Simulation summary

amorphous InGaZnO4 of low density (5.24 g/cm³), O atom (neighbours Ga at 1.85 Å (which has 4 O), Zn at 1.96 Å (3 O), Ga at 1.97 Å (5 O); 3.08 Å from the defect) at an O vacancy holding one H (charge 0; as H on metal; the missing O was bonded to 2 In and 2 Zn; nearest metals In at 2.0 Å, Zn at 2.2 Å, Zn at 2.2 Å, In at 2.2 Å and Ga at 2.7 Å) by DFT (r2SCAN) (remark: a learned potential made the glass; it may ionize in a larger cell; this form is never the stable one in HSE06) => net s spin on the atom (in its PAW sphere) 0.008 electrons, net p spin on the atom (in its PAW sphere) 0.059 electrons